We ran r²SCAN with the gap of HSE06, with independent particles on Ag3YS2Cl2 in #166 and found that its k_film(193 nm) is 1.46 and its refractive index n of the film at 193 nm is 2.44.

We ran r2SCAN meta-GGA on AgScV2Te4 in P21/m and found that its modulus of rigidity is 27 GPa and its E is 67 GPa.

When AlTiN2 in P4/nmm is calculated with r²SCAN+rVV10, the lowest plasma energy E_p over electric-field directions is 0.54 eV, the second-highest principal plasma energy divided by the highest is 1, the solar absorptance α_s (flat surface) is 45 %, the visible light transmission (VLT) at 10 nm film thickness is 71 %, the plasmonic quality factor −ε_1/ε_2 at 633 nm is 0.00 and the reflectance (633 nm) is 58 %.

When SnRhTh(10-10) in #189 is calculated with r²SCAN+rVV10, the surface energy σ is 1.56 J m-2.